{"formula": "[TiF2(OH)2(H2O)2]⁻ in aqueous solution", "case": "distorted octahedral, S = 1/2", "xc": "ωB97M-V/SMD//B3LYP-D4 with no outer waters", "Wiberg bond index (WBI) between Ti and F": 0.56, "WBI of the Ti–O(hydroxide) bond": 0.64, "WBI(Ti–OH₂)": 0.19}